DFT results

| compound | symmetry | system | method | result | observed |
|---|---|---|---|---|---|
| YRh4Cd | F-43m | spin-orbit: if heavy | isotropic Eliashberg theory in r2SCAN | superconducting Tc within the isotropic approximation to Eliashberg theory 3.3 K | - |
| Ti3NbN4 | P6_3/mmc, no. 194 | spin-orbit: if heavy | isotropic Eliashberg theory in r2SCAN | superconducting Tc within the isotropic approximation to Eliashberg theory 17.0 K | - |
| Pt2Te3 | P63/mmc | spin-orbit: if heavy | Eliashberg theory (on r2SCAN's linear response, with PBEsol's spin-orbit correction) | superconducting Tc within the isotropic approximation to Eliashberg theory 2.5 K; anisotropic Migdal–Eliashberg critical temperature Tc (r²SCAN, SOC-corrected where applicable) 2.6 K; electron-phonon coupling strength 0.70; logarithmic average phonon frequency ω_log in r2SCAN, including any spin-orbit correction 8.9 meV; r2SCAN electronic specific heat coefficient γ, including any spin-orbit correction 11.97 mJ/(mol K²); clean-limit λL (r2SCAN, SOC-corrected where applicable) 72 nm | - |
| TmMgGa | P-62m, no. 189 | - | isotropic Eliashberg theory in r2SCAN | superconducting Tc within the isotropic approximation to Eliashberg theory 0.0 K | - |
| Ti4NbCN4 | P6_3/mmc, no. 194 | - | isotropic Eliashberg theory in r2SCAN | superconducting Tc within the isotropic approximation to Eliashberg theory 6.9 K | - |
| YMg2Si2 | P4/mmm, no. 123 | spin-orbit: if heavy | isotropic Eliashberg theory in r2SCAN | superconducting Tc within the isotropic approximation to Eliashberg theory 0.0 K | - |
| Sc2Os3Al | P63/mmc | - | isotropic Eliashberg theory in r2SCAN | superconducting Tc within the isotropic approximation to Eliashberg theory 7.8 K | - |
| RhGa5 | I4/mcm, no. 140 | spin-orbit: if heavy | isotropic Eliashberg theory in r2SCAN | superconducting Tc within the isotropic approximation to Eliashberg theory 6.5 K | - |
| YSc7O7 | F-43m, no. 216 | spin-orbit: if heavy | isotropic Eliashberg theory in r2SCAN | superconducting Tc within the isotropic approximation to Eliashberg theory 13.7 K | - |
| LiMgCoB6 | Pmma | - | isotropic Eliashberg theory in PBEsol | superconducting Tc within the isotropic approximation to Eliashberg theory 3.1 K | - |
| Ti8N7 | Fm-3m, no. 225 | - | isotropic Eliashberg theory in PBEsol | superconducting Tc within the isotropic approximation to Eliashberg theory 18.0 K | - |
| zeta-Ti4N3 | - | - | isotropic Eliashberg theory in r2SCAN | superconducting Tc within the isotropic approximation to Eliashberg theory 2.7 K | - |
| W3Mo | Pm-3n, no. 223 | spin-orbit: if heavy | Eliashberg theory (on r2SCAN's linear response, with PBEsol's spin-orbit correction) | superconducting Tc within the isotropic approximation to Eliashberg theory 0.0 K; anisotropic Migdal–Eliashberg critical temperature Tc (r²SCAN, SOC-corrected where applicable) 0.0 K; electron-phonon coupling strength 0.26; logarithmic average phonon frequency ω_log in r2SCAN, including any spin-orbit correction 18.5 meV; r2SCAN electronic specific heat coefficient γ, including any spin-orbit correction 3.73 mJ/(mol K²); r2SCAN λ⟨ω²⟩ with spin-orbit correction where applied 110 meV² | - |
| ordered ScZr0.5Ti0.5N2 | R-3m, no. 166 | - | isotropic Eliashberg theory in r2SCAN | superconducting Tc within the isotropic approximation to Eliashberg theory 3.1 K | - |
| YZr5N6 | C2/m, no. 12 | - | isotropic Eliashberg theory in r2SCAN | superconducting Tc within the isotropic approximation to Eliashberg theory 9.2 K | - |
| VSi2 | Fddd | spin-orbit: if heavy | isotropic Eliashberg theory in r2SCAN | superconducting Tc within the isotropic approximation to Eliashberg theory 0.0 K | - |
| Mo3Tc2Si3 | I4/m, no. 87 | spin-orbit: if heavy | isotropic Eliashberg theory in r2SCAN | superconducting Tc within the isotropic approximation to Eliashberg theory 15.3 K | - |
| Zn3SnSb4 | I-42m | spin-orbit: if heavy | Eliashberg theory (on r2SCAN's linear response, with PBEsol's spin-orbit correction) | superconducting Tc within the isotropic approximation to Eliashberg theory 0.3 K; anisotropic Migdal–Eliashberg critical temperature Tc (r²SCAN, SOC-corrected where applicable) 0.3 K; electron-phonon coupling strength 0.46; logarithmic average phonon frequency ω_log in r2SCAN, including any spin-orbit correction 7.9 meV; r2SCAN electronic specific heat coefficient γ, including any spin-orbit correction 11.30 mJ/(mol K²); clean-limit λL (r2SCAN, SOC-corrected where applicable) 65 nm | - |
| Au4Be3 | I4/mmm | spin-orbit: if heavy | Eliashberg theory (on r2SCAN's linear response, with PBEsol's spin-orbit correction) | superconducting Tc within the isotropic approximation to Eliashberg theory 2.4 K; anisotropic Migdal–Eliashberg critical temperature Tc (r²SCAN, SOC-corrected where applicable) 2.5 K; electron-phonon coupling strength 0.67; logarithmic average phonon frequency ω_log in r2SCAN, including any spin-orbit correction 11.1 meV; r2SCAN electronic specific heat coefficient γ, including any spin-orbit correction 6.44 mJ/(mol K²); clean-limit λL (r2SCAN, SOC-corrected where applicable) 32 nm | - |
| BaCd17Pb | R3m, no. 160 | - | isotropic Eliashberg theory in r2SCAN | superconducting Tc within the isotropic approximation to Eliashberg theory 2.3 K | - |
| CoNi3H8 | Pm-3m, no. 221 | - | isotropic Eliashberg theory in PBEsol | superconducting Tc within the isotropic approximation to Eliashberg theory 0.0 K | - |
| InSn3 | P-4m2, no. 115 | spin-orbit: if heavy | Eliashberg theory (on r2SCAN's linear response, with PBEsol's spin-orbit correction) | superconducting Tc within the isotropic approximation to Eliashberg theory 0.5 K; anisotropic Migdal–Eliashberg critical temperature Tc (r²SCAN, SOC-corrected where applicable) 0.5 K; electron-phonon coupling strength 0.53; logarithmic average phonon frequency ω_log in r2SCAN, including any spin-orbit correction 5.9 meV; r2SCAN electronic specific heat coefficient γ, including any spin-orbit correction 5.21 mJ/(mol K²); clean-limit λL (r2SCAN, SOC-corrected where applicable) 66 nm | - |
| InPb | P6_3/mmc, no. 194 | spin-orbit: if heavy | Eliashberg theory (on r2SCAN's linear response, with PBEsol's spin-orbit correction) | superconducting Tc within the isotropic approximation to Eliashberg theory 8.0 K; anisotropic Migdal–Eliashberg critical temperature Tc (r²SCAN, SOC-corrected where applicable) 8.1 K; electron-phonon coupling strength 2.46; logarithmic average phonon frequency ω_log in r2SCAN, including any spin-orbit correction 3.7 meV; r2SCAN electronic specific heat coefficient γ, including any spin-orbit correction 8.27 mJ/(mol K²); clean-limit λL (r2SCAN, SOC-corrected where applicable) 50 nm | InPb (phase not stated): superconducting temperature 6.65 K |
| PdZnAs | F-43m, no. 216 | - | isotropic Eliashberg theory in PBEsol | superconducting Tc within the isotropic approximation to Eliashberg theory 4.7 K | - |
| Mg6Zr2Zn | I4/mmm | spin-orbit: if heavy | isotropic Eliashberg theory in r2SCAN | superconducting Tc within the isotropic approximation to Eliashberg theory 1.3 K | - |
| ZrNb2C3 | P-3m1, no. 164 | - | isotropic Eliashberg theory in PBEsol | superconducting Tc within the isotropic approximation to Eliashberg theory 6.0 K | - |
| Sc4RhPt3 | Im-3m, no. 229 | spin-orbit: if heavy | Eliashberg theory (on r2SCAN's linear response, with PBEsol's spin-orbit correction) | superconducting Tc within the isotropic approximation to Eliashberg theory 0.3 K; anisotropic Migdal–Eliashberg critical temperature Tc (r²SCAN, SOC-corrected where applicable) 0.4 K; electron-phonon coupling strength 0.44; logarithmic average phonon frequency ω_log in r2SCAN, including any spin-orbit correction 7.4 meV; r2SCAN electronic specific heat coefficient γ, including any spin-orbit correction 14.51 mJ/(mol K²); clean-limit λL (r2SCAN, SOC-corrected where applicable) 38 nm | - |
| Ta2Nb4C5N | C2/m, no. 12 | - | isotropic Eliashberg theory in r2SCAN | superconducting Tc within the isotropic approximation to Eliashberg theory 11.7 K | - |
| Hf5Si3 | I4/mcm, no. 140 | - | isotropic Eliashberg theory in PBEsol | superconducting Tc within the isotropic approximation to Eliashberg theory 1.9 K | - |
| Zr2Nb2In | I4/mmm, no. 139 | - | isotropic Eliashberg theory in r2SCAN | superconducting Tc within the isotropic approximation to Eliashberg theory 4.9 K | - |
| Ti5ON4 | I4/m, no. 87 | spin-orbit: if heavy | isotropic Eliashberg theory in r2SCAN | superconducting Tc within the isotropic approximation to Eliashberg theory 10.6 K | - |
| HfTa2Nb5 | P4/mmm | - | isotropic Eliashberg theory in r2SCAN | superconducting Tc within the isotropic approximation to Eliashberg theory 16.5 K | - |